Calculated properties

β-Si₃N₄(0001) slab terminated by 6.0 NH₂ and 6.0 NH per square nanometer of surface, N atom (in Cl5H5HfN3Si2; bonded to 2 H and Hf; accepting an H bond from N) of the adsorbed product of the step Hf-N-H* + Si2Cl6 → Hf-N-Si(SiCl3)Cl2* + HCl (earlier: HfCl4 binds at N-H and loses Cl as HCl, then NH3 replaces the grafted group's Cl with NH2, releasing HCl (three times); SiCl3 = trichlorosilyl), adsorption density 0.67 nm⁻² by r2SCAN on r2SCAN+rVV10 geometries (remark: the product may have lower forms) => Bader charge of N (ground state) -1.39 e, Bader charge of N (with the core hole, counting its charge) -1.24 e, adsorbate's gain of Bader electrons with the core hole (which overstates the charge transfer) 0.19
C on Ga's site with added H near the interface of Al2O3 on GaN(0001), 3.3 Å into the GaN from interface 1, the Ga face, (0001), of GaN against Al2O3 by r2SCAN (remark: one site in one model; one charge is only metastable; the passivant doesn't stay bonded at the defect; includes a wider rearrangement of the stack; the same calculation in HSE06 missed its lab check) => transition level above valence band of GaN (+3/+2) -0.69 eV
CuAu-I ordered In₀.₅Ga₀.₅As, Ag_{Ga} defect, spin magnetic moments of 1 and 0 μB in charge states -1 and -2, respectively by HISS + one-dimensional multiphonon theory with HSE06 coupling (remark: from an extrapolated curve; other routes probably dominate; depends on where the coupling is taken; such values missed their lab check badly, and real capture can be far faster) => direct multiphonon capture cross-section at 300 K (hole capture at charge -2) 1.2e-21 cm²
two-Si-coordinated N dangling bond with extra H near the interface of Si₃N₄ and the polar faces of Al₀.₂₅Ga₀.₇₅N, 4.6 Å from the N-face Al₀.₂₅Ga₀.₇₅N (000-1) interface (interface 2) into the amorphous Si₃N₄ by r2SCAN (remark: one site in one model; a lower structure may be missing; not checked against measurements) => binding energy (positive if bound) relative to interstitial H 5.7 Å into the amorphous Si3N4 (Fermi level at the VBM of Al0.25Ga0.75N) 0.62 eV, binding energy (positive if bound) relative to interstitial H 5.7 Å into the amorphous Si3N4 (Fermi level at mid-gap of Al0.25Ga0.75N) 1.69 eV
amorphous In-Ga-O with In:Ga = 3:1, O atom (bonded to 3 In and 1 Ga; 3.21 Å from the defect) at an O vacancy (charge +2; the missing O was bonded to 3 In; nearest metals In at 2.4 Å, In at 2.6 Å, In at 2.8 Å, In at 2.8 Å and Ga at 2.9 Å) by LAK on r2SCAN geometries (remark: such values missed their lab check; a learned potential made the glass) => quadrupole coupling C_Q of ¹⁷O -2.07 MHz
reaction MoCpCl* → MoCl* + (Cp)* on Mo(110) by harmonic transition-state theory on rev-vdW-DF2 (remark: this method missed its lab check on barriers; an adsorbate's ring lies on the surface, and has nearly left its metal) => log10 of the forward rate constant in s⁻¹ (200 °C) 7.7, log10 of the forward rate constant in s⁻¹ (300 °C) 8.6, log10 of the forward rate constant in s⁻¹ (400 °C) 9.3
N on O's site with added F near the interface of amorphous SiO2 on amorphous InGaZnO4, 1.3 Å into the amorphous InGaZnO4 from interface 1 by r2SCAN (remark: one site in one model; a metastable level in HSE06; the glass itself may hold the carrier; includes a wider rearrangement of the stack; an unsure charge correction; its depth differs with its charge; the same calculation in HSE06 missed its lab check) => transition level above valence band of amorphous InGaZnO4 (+6/+5) 1.05 eV, transition level above valence band of amorphous InGaZnO4 (+4/+3) 1.36 eV, transition level above valence band of amorphous InGaZnO4 (+3/+2) 0.75 eV
iridium (Ir) (#225), Arᵢ defect, Ar dissolved from Ar gas into its most stable position, adjacent to 4 Ir by r2SCAN (remark: not checked against measurements; the small cell strains the interstitial, raising its energy) => solution energy (without zero-point energy) 15.71 eV, solution energy (with zero-point energy) 15.79 eV
Hf(CH₃O)₄ + NH₂ → Hf(CH₃O)₃(HCHO) + NH₃ (abstraction, gas phase) by transition-state theory with Eckart tunneling on PW6B95-D3(BJ)//ωB97X-D3(BJ) (remark: not checked against measurements; overstated, as the saddle lies below the reactants) => log10 of the rate constant in cm³ molecule⁻¹ s⁻¹ (100 °C, high-pressure limit) -11.4, log10 of the rate constant in cm³ molecule⁻¹ s⁻¹ (200 °C, high-pressure limit) -11.8, log10 of the rate constant in cm³ molecule⁻¹ s⁻¹ (300 °C, high-pressure limit) -12.0, log10 of the rate constant in cm³ molecule⁻¹ s⁻¹ (400 °C, high-pressure limit) -12.1
SiH₂I_ad on the CoSi(100) facet terminated by both Co and Si and already bearing Cl adatoms at an areal density of 8.5 nm⁻², slab area 1.17 × 10⁻¹⁴ cm² per cell by r2SCAN+rVV10//rev-vdW-DF2 (remark: the same calculation in rev-vdW-DF2 missed its lab check on clean surfaces; the surface itself rearranges; the layer rearranges into a higher form than its reference, and a lower one may exist; the slab's lower magnetic state isn't used) => formation energy (against SiH4(g), HI(g) and H2(g)) -0.59 eV, change in adsorption energy from the clean surface (positive if weaker) 2.43 eV
Si₂H₆ adsorption on GaN(0001) covered by OH on 0.75 and H₂O on 0.25 of the top Ga atoms, not dissociated, surface concentration 0.95E14 cm-2 by HSE06-D3//r2SCAN+rVV10 (remark: not checked against measurements; the slab has an unscreened polarization field; the surface is metastable, as it has a lower form) => adsorption energy (negative if bound) -0.38 eV
a single Fe adatom on Pd(111) by r2SCAN+rVV10 (remark: this method missed its lab check on metal adatoms; the slab's magnetism may be an artefact) => adsorption energy from the free atom (negative if bound) -4.224 eV
a-In–Ga–Zn–O with cation ratio In:Ga:Zn = 1:1:4, O atom (bonded to 1 In, 1 Ga and 1 Zn; 2.99 Å from the defect) at an O vacancy holding one H (charge +1; as H on metal; the missing O was bonded to 1 In and 2 Zn; nearest metals Zn at 1.7 Å, Zn at 1.7 Å, Zn at 2.8 Å, In at 3.0 Å and In at 3.3 Å) by HSE06 on r2SCAN geometries (remark: such values missed their lab check; a learned potential made the glass; includes a lasting rearrangement of the glass) => quadrupole coupling C_Q of ¹⁷O 4.24 MHz
La-doped HfO2/SiO2 on Si(001), Si dangling bond (backed by two Si and one O) with B in place of the Si (charge 0; 1.0 Å into the Si from the Si/SiO2 interface at the channel's lower face; nearest its centre are B at 0.0 Å, O at 1.4 Å and Si at 2.1 Å) in a stack by PBEsol on HSE06 geometries (remark: atoms' shifts narrowly missed their lab check; one small model of the interface) => initial-state O 1s binding-energy shift caused by the defect (one atom 1.4 Å from the defect's centre) 0.53 eV, initial-state Si 2p binding-energy shift caused by the defect (mean over 2 atoms 2.1 Å from the defect's centre) -0.05 eV, initial-state Si 2p binding-energy shift caused by the defect (one atom 2.8 Å from the defect's centre) 0.24 eV, initial-state Si 2p binding-energy shift caused by the defect (one atom 3.1 Å from the defect's centre) 0.04 eV, initial-state Si 2p binding-energy shift caused by the defect (one atom 3.3 Å from the defect's centre) 0.01 eV, initial-state Si 2p binding-energy shift caused by the defect (one atom 3.7 Å from the defect's centre, the lower in value of 2 sorts there) -0.02 eV
a-In–Ga–Zn–O with cation ratio In:Ga:Zn = 4:2:3, O atom (bonded to 3 In and 1 Zn; 3.96 Å from the defect) at an O vacancy (charge +2; the missing O was bonded to 2 In, 1 Ga and 1 Zn; nearest metals In at 2.1 Å, Zn at 2.3 Å, Ga at 2.5 Å, In at 2.7 Å and In at 3.4 Å) by r2SCAN (remark: such values missed their lab check; a learned potential made the glass) => quadrupole coupling C_Q of ¹⁷O -3.19 MHz, field-gradient asymmetry η 0.17
low-cristobalite SiO₂(101) carrying 4.9 single (Q³) SiOH groups per 100 Å², reaction Zr-O-H* + SiH3(NiPr2) → Zr-O-SiH3* + HNiPr2 (next cycle's ligand exchange; following O-H* + ZrCl4 → O-ZrCl3* + HCl and then O-ZrCl3* + H2O → O-ZrCl2(OH)* + HCl and then O-ZrCl2(OH)* + H2O → O-ZrCl(OH)2* + HCl and then O-ZrCl(OH)2* + H2O → O-Zr(OH)3* + HCl; the grafted Zr is bonded to one O and one OH of the surface), simulation box cross-sectional area: 1.63 nm2 by r2SCAN+rVV10 (remark: not checked against measurements; the by-product is still bonded) => reaction energy (from the separated reactants to the adsorbed products, before desorption) -1.49 eV, desorption energy of the gaseous product 0.70 eV
Si dangling bond (backed by three C) with added SH near the interface of SiO2 on the polar faces of 4H-SiC (model 3), depth 0.7 Å in the 4H-SiC, SiO₂ on Si-face (0001), interface 1 by TASK (remark: one site in one model; one charge is only metastable; a lower structure may be missing; the carrier is trapped on other atoms nearby; its depth differs with its charge; the same calculation in HSE06 missed its lab check) => transition level above valence band of 4H-SiC (0/-1) 3.17 eV
amorphous In-Ga-Zn oxide (In:Ga:Zn = 3:2:1), O atom (bonded to 3 In and 1 Ga; 2.46 Å from the defect) at an O vacancy with one H 2.8 Å away (charge -1; as H on metal; the missing O was bonded to 4 In; the metals nearest to the vacant site are In at 1.7 Å, In at 2.0 Å, In at 2.2 Å, In at 2.4 Å and Ga at 3.4 Å) by HSE06 on r2SCAN geometries (remark: such values missed their lab check; a learned potential made the glass; it may ionize in a larger cell; metals trap two of the electrons, and in HSE06 such forms are almost never as stable as charge +1; the sign means little, as η is near 1) => quadrupole coupling C_Q of ¹⁷O -2.37 MHz
clean RuO₂(110) surface, ordered monolayer of the carboxylic acid C7H6O2 (R-COOH → RCOO* + H*, R = phenyl, H* on a surface anion), Γ = 2.55 molecules nm⁻², 1/cell by rev-vdW-DF2 (remark: this kind of calculation missed its lab check; r2SCAN+rVV10's magnetism here may be an artefact; such tilts were far too large; without spin, though the layer may be magnetic) => tilt of the tails from the surface normal 17 degrees
hydroxylated wurtzite ZnO(10-10) with 3.0 terminal OH, 3.0 bridging OH and 3.0 H₂O per nm², C atom (in C4H10AlO; bonded to 3 H and Al) of the adsorbed product of the step O-H* + AlMe2(OiPr) → O-AlMe(OiPr)* + CH4, adsorption density 0.75 nm⁻² by PBEsol ΔSCF on r2SCAN+rVV10 geometries (remark: its lab check passed, but had no case like this; the product may have lower forms) => core-level C 1s binding energy (from the vacuum level of the adsorbate-free surface, calibrated to one measured line) 288.31 eV
fluorinated rutile GeO₂ (110) facet with 5.6 × 10¹⁴ terminal F/cm² and 5.6 × 10¹⁴ bridging F/cm², after replacement of 1.9 × 10¹⁴ O/cm² by 2 F each, periodic surface cell, 1.07 nm² in area by r2SCAN+rVV10 (remark: a rebuilt layer, which a real surface needn't reach; from a provisional projection; sensitive to the slab's thickness) => mean ICOHP of the intact back bonds to F, O before the modification (surface Ge bonded to 1 F of the added atoms) -5.63 eV, mean ICOHP of the intact back bonds to F, O after the modification (surface Ge bonded to 1 F of the added atoms) -5.87 eV
rhombohedral yttrium oxyfluoride, Gd_{Y} defect by HSE06 (remark: this charge state isn't settled) => displacement of the Gd atom from the lattice site (charge +2) 0.08 Å
amorphous In-Zn-O with In:Zn = 1:5, Zn atom (bonded to 4 O at 1.96 to 2.03 Å), pristine, quenched model 4 by r2SCAN (remark: such values missed their lab check; a learned potential made the glass) => quadrupole coupling C_Q of ⁶⁷Zn -20.1 MHz, field-gradient asymmetry η 0.41
Ge–H bond scission by OH⁻(aq) in the SiGe model cluster Ge(GeH₃)(SiH₃)₂–H, microsolvated by 3 additional H2O, c(etchant) = 1 mol/L, direct path without an adduct by ωB97M-V/C-PCM//B3LYP-D4 (remark: this method missed its lab check) => Gibbs energy of the reactant complex relative to the separated reactants (25 °C) 44.7 kJ/mol, Gibbs energy of the transition state relative to the separated reactants (Ge-O forms, Ge-H breaks and H transfer, 25 °C) 142.1 kJ/mol, Gibbs energy of the product complex relative to the separated reactants (25 °C) 27.3 kJ/mol